compound; symmetry; functional; atomic volume [Å^3/atom]
orthorhombic ordered Ge0.5Si0.5O2; F222, No. 22; rigid-ion Morse (force field); 15.4